DFT results

TaNiSr₂O₆ (#225); r2SCAN+U; volume: 12.1 Å³/atom
Mg2PtIn (P63/mmc); DFT-r2SCAN; elastic constant (C11): 157 GPa; elastic constant (C12): 101 GPa; elastic constant (C13): 41.0 GPa; elastic constant (C33): 139 GPa; elastic constant (C44): 31.5 GPa
Pd₄SrF₁₂ (#204); DFT-r2SCAN; density: 4.68 g/cm³
Gd3Fe5O12 (Ia-3d); DFT-HSE06; calculated least direct gap: 3.23 eV